crystal  space group  method  result
HfNb2Te2  No. 139  r²SCAN+rVV10  elastic stiffness constant C11 190 GPa; elastic stiffness constant C12 92.5 GPa; elastic stiffness constant C13 22.4 GPa; elastic stiffness constant C33 57.7 GPa; elastic stiffness constant C44 19.6 GPa; elastic stiffness constant C66 92.0 GPa
Ca2Rh3Zn  No. 166  r2SCAN  elastic stiffness constant C11 186 GPa; elastic stiffness constant C12 96.7 GPa; elastic stiffness constant C13 69.7 GPa; elastic stiffness constant C33 195 GPa; elastic stiffness constant C44 35.9 GPa; elastic stiffness constant C14 7.4 GPa
Mg2CrTi3S8  No. 166  r2SCAN  elastic stiffness constant C11 125 GPa; elastic stiffness constant C12 59.9 GPa; elastic stiffness constant C13 56.4 GPa; elastic stiffness constant C33 145 GPa; elastic stiffness constant C44 18.0 GPa; elastic stiffness constant C14 7.4 GPa
CoCrO4  No. 62  r²SCAN+U  elastic stiffness constant C44 9.1 GPa; elastic stiffness constant C55 30.5 GPa; elastic stiffness constant C66 19.9 GPa